Simulation summary

Formula & Symmetry & Case & Functional & Remark & Result \\
\hline
Zr2TcCo & Fm-3m, #225 & - & r2SCAN & - & magnetization M 0.0 μ_B/atom \\
Hf2AgN & Cmcm, #63 & - & r2SCAN & - & minimum anti-site pair energy 3.54 eV \\
Ta3Si & P42/n & (101) surface & r2SCAN+rVV10 & - & surface energy γ 3.1 J/m2 \\
K2NaGaP2 & Ibam & - & r2SCAN & - & bulk elastic modulus 27 GPa \\
Fe5Co6Ge & Immm, #71 & - & r2SCAN & - & shear elastic modulus 113 GPa; Young modulus 285 GPa \\
Sr2CuSn3 & Cm & - & r2SCAN & - & crystal density 5.92 g/cm³; cohesion energy 3.36 eV atom⁻¹; N(E_F) 0.465 per eV per atom \\
Fe7Co & Im-3m & interstitial O & r2SCAN & with a doubt in its output & E_bind (single O interstitial) 1.15 eV \\
Sm2GaGe & P21/m & - & r2SCAN & - & crystal density 7.47 g/cm³; formation energy with respect to competing phases 3 meV atom⁻¹; N(E_F) 0.48 per eV per atom \\
NiMnSiO4 & Pnma & - & HSE06 (on a learned potential's structures, which DFT didn't relax again where its forces were small, with any size correction from that potential's own relaxations, and in HSE06's lattice) & here with no correction for the supercell's size & HSE06 diffusion barrier for interstitial copper along the most favourable path 0.668 eV \\
Nb3Mo3AlSn (3-1-21) & R3, #146 & - & r2SCAN & - & surface energy γ 2.5 J/m2 \\
Y2ScCu4Ge4 & Immm, #71 & - & r2SCAN & - & shear elastic modulus 74 GPa; Young modulus 181 GPa \\
AlTe & P-3m1 & - & r2SCAN+rVV10 & - & bulk elastic modulus 25 GPa \\